Computed values

According to PET-OMAD-S+D3(BJ) (machine-learned potential), tetragonal YScN$_{2}$ [I4$_{1}$/amd] (remark: without LO-TO splitting) has a maximum zone-center phonon frequency (no LO-TO splitting) of 506 1/cm.
At the hybrid DFT (HSE06) level, the (010) surface plane of monoclinic Sr$_{2}$Ni$_{2}$Sn$_{2}$N [C2/m] (t$_{film}$ = 10.4 Å) shows an electronic density of states near the Fermi level (within about 0.2 eV) of 0.304 states/eV per atom.
At the HISS level, the (010) surface plane of monoclinic Cu$_{2}$HgSiSSe$_{3}$ [Cm] (t$_{film}$ = 4.0 Å) shows a calculated lowest direct band-gap energy E$_{dir}$ of 2.880 eV.
At the DFT (r2SCAN) level, monoclinic W$_{2}$Mo$_{8}$Cr [C2/m] shows a mean atomic volume of 15.3 Å3/atom.
According to DFT (PBEsol), the (0001) surface plane of hexagonal Mn$_{3}$Sn [P6$_{3}$/mmc] (t$_{film}$ = 6.4 Å) has a net spin moment of 1.44 μ_B/atom.
According to DFT (r2SCAN), iron incorporated on the aluminum sublattice (site 4 of 5) in trigonal Pt$_{3}$NiAl$_{5}$ [P3m1] (1 out of 20) has a substitutional energy of 1.88 eV.
At the PET-OMat-S (machine-learned potential) level, rhombohedral LaPu$_{2}$B$_{6}$C$_{3}$ [R$\bar{3}$m] (remark: not the ground state) shows a K$_{0}$ of 136 GPa.
At the hybrid DFT (HSE06) level, trigonal CaTlSbCl$_{6}$ [P312] shows a calculated band gap of 3.98 eV.